{"compound": "ordered Sn0.5Si0.5O2", "space_group": "P2", "system": "+1.6% biaxial (100) strain at constant perpendicular cell length", "method": "DFT-PBEsol", "average nearest-neighbor distance [Å]": 1.726, "minimum distance from Si to its nearest neighbors [Å]": 1.637, "largest Si–ligand distance in the first coordination shell [Å]": 1.662}
{"compound": "ZrTiVN3", "space_group": "P3m1", "method": "PET-OMat-S (machine-learned potential)", "elastic tensor component C44 [GPa]": 165.8}
{"compound": "Cd4Hg2SSe5", "space_group": "P3m1", "system": "uniaxial strain ε = -1% along [0001]", "method": "DFT (r2SCAN)", "mean strain normal to the load axis [%]": 0.322}
{"compound": "α-CdSO4", "space_group": "Pmn21", "method": "SevenNet-l3i5 (machine-learned potential)", "bulk elastic modulus [GPa]": 53}